- Al2SeS, sheet: PW91 (remark: doubtful) CBM depth below vacuum 4.04 eV
- vacancy-ordered double perovskite Cs2SnCl6 [Fm-3m], -1.2% biaxial strain in the (001) plane: DFT (PBEsol) computed direct gap Eg,dir 2.525 eV; vs measured: unstrained Cs2SnCl6 (vacancy-ordered double perovskite, Fm-3m): band gap 3.9 eV